{"compound": "Th2MoO5", "space_group": "I4/m", "system": "(101) surface", "method": "r²SCAN", "γ_surf [J/m²]": 1.47}
{"compound": "ZnAl2As2Te (3 1 0)", "space_group": "C2221", "method": "r²SCAN", "γ_surf [J/m²]": 0.60}